Computed values

We ran DFT-r2SCAN on InThMo2N5 (space group P-1) and found that its calculated band gap is 0.00 eV.
We ran DFT-r2SCAN on Fe9Pd9Pt8 (space group P4/m, No. 83) and found that its calculated band gap is 0.00 eV.